Simulation summary

With rev-vdW-DF2, we obtain for ScGe2SbTe5 (space group P3m1) (-3% biaxial strain in the (0001) plane) a lattice parameter a of 4.088 Å, a cell parameter along the c axis of 17.46 Å, a calculated density of 6.242 g/cc, a mean nearest-neighbour distance of 2.902 Å, a smallest first-neighbour distance of antimony of 2.949 Å and a maximum first-shell Sb–neighbour separation r_max of 3.252 Å.
Calculations on Fe2Co2PtAu3 (space group P4mm) with DFT-PBE yield a total magnetic moment per atom of 1.23 μ_B/atom.
Calculations on In2YN3 (space group #164) with DFT-PBE yield a calculated VBM–CBM gap of 0.74 eV.
Calculations on tetragonal perovskite TiPbO3 (ε_biax = +1.6% in the (001) plane, all other strains zero) with DFT-PBEsol (remark: without LO-TO splitting) yield a highest optical phonon frequency at Γ of 662 1/cm. Measurements on unstrained TiPbO3 (tetragonal, P4mm) find a highest zone-centre phonon of 794 cm⁻¹ (single crystal, A1(LO3) mode, Raman).
With PBEsol+D3, we obtain for BiSbSeTe2 (space group #6) (remark: doubtful: the gap is so narrow that the bands may be crossed or inverted) a calculated VBM–CBM gap of 0.10 eV.
Calculations on In3ScO6 (space group #146) (uniaxial strain ε = +2% along [11-20]) with DFT (LDA) (remark: doubtful) yield a directionally averaged hole effective mass (harmonic mean) of 1.843 m0.
Calculations on Ti2PbMgO6 (space group #107) with MACE-MPA-0 (machine-learned potential) yield a lowest optical phonon frequency at Γ (imaginary shown as negative) of -39.08 1/cm.
Calculations on TaSi4C5 (space group #160) with GFN1-xTB (tight binding) yield a lowest optical phonon frequency at Γ (imaginary shown as negative) of 71.36 1/cm.
Calculations on VInS2Se2 (space group #8) (uniaxial strain ε = +0.75% along [001]) with DFT (LDA) yield a calculated VBM–CBM gap of 0.00 eV.
With DFT-r2SCAN, we obtain for MoWN2 (space group #164) (uniaxial strain ε = +1% along [0001]) a mean density of states in a window of roughly ±0.2 eV centred on EF of 0.440 states/eV per atom and an average band velocity magnitude at EF of 7.458 10⁵ m/s.
Calculations on Al3Ga2InP6 (space group #157) with PBE+D3 yield a directionally averaged hole effective mass (harmonic mean) of 0.312 m0.
Calculations on spinel MoNa2O4 with DFT-PBEsol yield a calculated VBM–CBM gap of 4.43 eV. When it is measured, the optical gap is 4.57 eV (absorption edge from [F(R)hv]^2 plot, UV-Vis diffuse reflectance).
Calculations on SnSi4C (space group #8) (ε_biax = -2.25% in the (010) plane, all other strains zero) with DFT-PBE (remark: doubtful) yield a mean density of states in a window of roughly ±0.4 eV centred on EF of 0.106 states/eV per atom.
With DFT (LDA), we obtain for AlB2-type ZrB2 (uniaxial strain ε = +2.4% along [11-20]) a mean density of states in a window of roughly ±0.2 eV centred on EF of 0.109 states/eV per atom.
Calculations on Al2AsSb (space group #156) with DFT (LDA) yield a mean atomic volume of 25.3 Å³/atom.
Calculations on zinc-blende BP with GW (G0W0 from PBE) yield a calculated VBM–CBM gap of 1.94 eV. Experiment gives it a band gap of 2.0 eV (298 K).